First-principles data

calcium molybdate, (001)-oriented slab, thickness ≈ 8 Å, S substituted for the outermost O by DFT (PBEsol) => E<sub>vac</sub> − E<sub>VBM</sub> 6.51 eV
lead sulfide(11-20) surface (No. 186), d<sub>slab</sub> = 4.1 Å by DFT (PBEsol) => E<sub>vac</sub> − E<sub>VBM</sub> 4.88 eV; vs observed: PbS (Fm-3m): ionisation energy 5 eV (photoemission threshold)